DFT results

Crystal, Space group, System, Method, Remark, Result
the reaction SiH3CH3* → CH3* + SiH3* on Si-terminated C54-TiSi2(111) precovered with 8.8 Si per nm², -, 1.36 nm² cell, RPBE//rev-vdW-DF2, "the reactant is unbound in this method, so this means little", activation barrier from the adsorbed reactant 1.82 eV
initially clean Ru(10-10) with 4.4 O atoms added per nm², -, "recoil ejection of O from the surface, oxygen at the very top of the slab, attached through 3 O–Ru bonds, recoiling perpendicularly outward, 0 K, 0.92 nm² cell", r2SCAN, -, mean length of its O-Ru bonds to the surface (before the kick) 2.01 Å; Bader charge of the kicked O (before the kick) -0.84 e; mean Bader charge of the Ru bonded to it (before the kick) 0.26 e
amorphous SiO2 surface model (OH coverage = 4.1 nm⁻²), -, "band of the symmetric C-H stretch of CH2 bonded to C and N (one mode per cell) at the reacting site after the step O-H* + (O)2Hf(NEtMe)2* → (O)3Hf(NEtMe)* + HNEtMe (earlier: Hf(NEtMe)4 binds at O-H and loses NEtMe as HNEtMe, then the grafted group loses NEtMe as HNEtMe to another O-H), 1.5 nm² surface cell", PBEsol, "not checked against measurements; one small patch, and a learned potential made the glass; the product may have lower forms", "infrared intensity (per cell, field normal to the surface) 18 km/mol"
the reaction COOH* → CO2* + H* on Al-terminated NiAl(100), -, -, r2SCAN+rVV10//rev-vdW-DF2, not checked against measurements, reaction energy (each species adsorbed separately) -1.13 eV
uncovered (0001) face of cobalt, -, "surface Co atom (bonded to 9 Co, and to N of the adsorbate; 0.2 Å above the adsorbate-free surface's top heavy atom) beside intact adsorbed BuNH2, coverage 1.19 × 10¹⁴ cm⁻²", r2SCAN ΔSCF on r2SCAN+rVV10 geometries, "its lab check passed, but had no case like this; about the mean of a spin-split line", core-level Co 2p3/2 binding-energy shift (relative to the substrate's own line) -0.08 eV; initial-state part of the Co 2p3/2 shift (relative to the substrate's own line) -0.16 eV; final-state (screening) part of the Co 2p3/2 shift (relative to the substrate's own line) 0.08 eV
h-BN, "P63/mmc, hexagonal", "boron on the nitrogen site next to an aluminum-for-boron substitution, at the measured lattice, charge -2, atom: Al with 2 N at 1.77 Å and 1 B at 1.88 Å, part of the defect", r2SCAN ΔSCF, "such values missed their lab check, which had only other elements", core-level Al 2p binding-energy shift (relative to Al on B's site at charge 0) -2.54 eV; initial-state part of the Al 2p shift (relative to Al on B's site at charge 0) -2.05 eV; final-state (screening) part of the Al 2p shift (relative to Al on B's site at charge 0) -0.49 eV
tetragonal SrTiO3, I4/mcm, "Mn on Ti's site, charge -1, spin 2, about C1 symmetry, nucleus: O with 1 Ti at 1.83 Å, 1 Mn at 2.09 Å and 4 Sr at 2.65 to 2.82 Å, 2.09 Å from the atom with the most spin, mean of 2 alike", r2SCAN on HSE06 geometries, some of the distortion may be the host's own, quadrupole coupling eQVzz/h of ¹⁷O -0.48 MHz; net spin on the atom (in its Voronoi cell) 0.064 electrons
reaction Ir(EtCp)(chd)* → Ir(chd)* + (EtCp)* on Ir(111) precovered with 5.0 O per nm², -, "1.61 nm² cell, chd: 1,3-cyclohexadiene", rev-vdW-DF2, this method missed its lab check on clean surfaces' barriers; DFT didn't follow the whole path; the clean surface's value is doubtful, "energy of the transition state less that on the clean surface, both relative to the gas 0.48 eV"
amorphous Al2O3 with 7.2 F per nm², -, "ligand transfer F* + HCOOH → HCOO* + HF, which hands HCOO to a top Al atom (originally bonded to 2 O and 2 F), 1.11 nm² cell", ωB97M-V//r2SCAN+rVV10, "not checked against measurements; one patch of a glass that a learned potential made; the ligand ends on another atom; the surface is metastable, as it has a lower form", reaction energy (from the separated reactants to the separated products) 0.01 eV
aqueous cleavage of the Si-Si bond of SiH(OH)-SiH2 in the ring SiH(OH)(SiH2)5 (a cluster model of amorphous silicon) by F⁻, -, "with 3 extra explicit water molecules and 1 M etchant, via an associative route", ωB97M-V/C-PCM//B3LYP-D4, "this method missed its lab check; the change with temperature is unreliable; rough, as its top isn't a saddle", "log10 of the Eyring rate per bond in s⁻¹ (80 °C, 1 mol/L of etchant) 5.6"
Hf_i in amorphous Ta50C25N25, -, "largest-void insertion with ionic relaxation, mean of the per-site values", RPBE on r2SCAN geometries, not checked against measurements; a learned potential made the glass, solution energy (against bulk Hf) -0.87 eV
pristine (110) face of RuO2, -, "ordered monolayer of the amine C12H27N (R-NH2 → RNH2*, R = dodecyl), packing density 5.1 molecules/nm², 2 per supercell", optB88-vdW on rev-vdW-DF2 geometries, "not checked against measurements; r2SCAN+rVV10's magnetism here may be an artefact; not every molecule is bonded to the surface; without spin, though the layer may be magnetic", "reaction energy per molecule (from the uncoated surface and the gas, negative if favourable) -2.75 eV"